Computed values

RPBE on rescaled r2SCAN geometries run on orthorhombic Rh1 Si1 (Pnma, No. 62), O_i center, a further low-energy site, O surrounded by 1 Si and 3 Rh, offset 1.20 Å from the closest undisplaced Si position (remark: not checked against measurements) finished: relative energy (above r2SCAN's most stable site, which has O next to 3 Si and 1 Rh; without zero-point energy) = 0.22 eV
r²SCAN run on tetragonal Al2 Cu1 (I4/mcm, No. 140), P_i center, competing low-energy geometry with off-lattice host Al, P coordination: 5 Al + 2 Cu, d(P–nearest ideal Al site) = 1.54 Å (remark: not checked against measurements) finished: relative energy (above r2SCAN's most stable site, which has P next to 4 Al; without zero-point energy) = 0.08 eV